{"formula": "reaction Co(cyclo[C(CHCH3)CHCHCHCH])(EtCp)* → Co(EtCp)* + cyclo[C(CHCH3)CHCHCHCH]* on Si-terminated CoSi2(111) precovered with 16.1 Si per nm²", "case": "1.49 nm² cell", "xc": "optB88-vdW//rev-vdW-DF2", "remark": "the same calculation in rev-vdW-DF2 missed its lab check on clean surfaces' barriers; DFT didn't follow the whole path", "reaction barrier measured from the adsorbed reactant [eV]": 1.64, "activation barrier for the back reaction starting from separately adsorbed products [eV]": 2.91}
{"formula": "Si–N bond-breaking reaction of Si(NH2)(OH)2-NHSiH3 (a cluster representing silicon nitride) with HF and HCl in water", "case": "3 further explicit waters, etchant at 1 mol/L, its parts already together, associative path", "xc": "ωB97M-V/SMD//B3LYP-D4", "remark": "this method missed its lab check", "Eel(reactant complex) − Eel(separated reactants) [kJ mol⁻¹]": -103.9, "electronic energy of TS1 (Si–F bond formation and H transfer) relative to the separated reactants [kJ mol⁻¹]": -90.4, "electronic energy of formation of the first intermediate (adduct) from the isolated reactants [kJ mol⁻¹]": -140.5, "TS2 electronic energy (H transfer, vs. free reactants) [kJ mol⁻¹]": -133.1, "ΔEel(separated reactants → adduct IM2) [kJ mol⁻¹]": -173.4, "electronic energy change from the isolated reactants to the product complex [kJ mol⁻¹]": -200.3}
{"formula": "zinc telluride", "case": "H(i)-Cl(Te) associate, charge 0, C2v symmetry, local vibrational mode: the 2nd highest of 4, a bend or wag of H across its bonds to Zn and Zn", "xc": "PBEsol at r2SCAN's lattice", "ω_harm (64-site cell, 1 k-point) [cm^-1]": 678}
{"formula": "Ti_Mo in MoSi2(110) (tetragonal, Mo/Si termination, site depth 4.6 Å)", "xc": "BEEF-vdW on rescaled rev-vdW-DF2 geometries", "remark": "the same calculation in rev-vdW-DF2 missed its lab check on pure metals", "reaction energy ΔE for host + Ti(s) → Ti-substituted host + Mo(s) [eV]": 0.36}
{"formula": "amorphous In-Zn mixed oxide with a molar In-to-Zn ratio of 2:1", "case": "O atom (bonded to 4 In at 2.15 to 2.28 Å), defect-free, quenched sample 4", "xc": "LAK on r2SCAN geometries", "remark": "such values missed their lab check; a learned potential made the glass", "¹⁷O quadrupole coupling constant (C_Q) [MHz]": 1.57}
{"formula": "amorphous SiBCN with 8% H (modelled as Si28B24N54C8H10)", "case": "reaction B-C + HBr → B-Br + H-C of one molecule with one B-C bond, at one 1.65 Å bond picked as typical, with the attacked B bonded to 2 N and 1 C, and the leaving C to 3 B and 1 Si at angles of 103°, 113° and 117° to the bond", "xc": "r2SCAN+rVV10", "remark": "the glass is a bond-switching model; this glass's gap and easiest reactions may be those of defects", "calculated HOMO–LUMO gap at Γ of the initial molecule-free cell [eV]": 2.67}
{"formula": "a-InGaZnO (In:Ga:Zn = 1:1:4)", "case": "O atom (bonded to 1 In, 2 Ga and 1 Zn; 2.53 Å from the defect) at interstitial H (charge -1; as H on metal; nearest metals Zn at 1.8 Å, Ga at 1.8 Å, Zn at 2.2 Å, Zn at 2.5 Å and Zn at 2.7 Å)", "xc": "DFT (r2SCAN)", "remark": "not checked against measurements; a learned potential made the glass; usually not the lowest form at this charge; without the cell's charged background, about 0.2 eV higher per unit of positive charge; with the core hole its sign may differ", "O 1s binding energy shift in the initial-state approximation, relative to the O mean in the pristine film [eV]": 0.53, "initial-state ΔBE(O 1s) vs. the same atom without the defect [eV]": -0.07}
{"formula": "vanadium mononitride", "sg": "P-6m2, No. 187", "case": "Si(V) center", "xc": "DFT (r2SCAN)", "remark": "not checked against measurements", "dissolution energy of Si with elemental bulk Si and V as reference states [eV]": 4.03}